We ran HSE06 hybrid DFT on C on O's site with added H near the interface of amorphous HfO2 on amorphous InGaZnO4 (6.7 Å into the amorphous InGaZnO4 from interface 1) (remark: one site in one model; the passivant doesn't stay bonded at the defect) and found that its net spin magnetic moment in charge state +1 is 0.00 μ_B.
We ran HSE06 hybrid DFT on Al on Si's site near the interface of SiO2 on the polar faces of Al0.25Ga0.75N (5.9 Å into the amorphous SiO2 from interface 1, the metal face, (0001), of Al0.25Ga0.75N against SiO2, at a site bonded to 4 O) (remark: one site in one model) and found that its net spin magnetic moment in charge state 0 is 1 μ_B, its Al–O bond length, the shortest bond of the Al atom, in charge state 0 is 1.691 Å, its IAO partial charge on Al (charge state 0) is 1.43 e and its maximum Hirshfeld spin moment on a single atom (O), charge state 0 is 0.61 μ_B.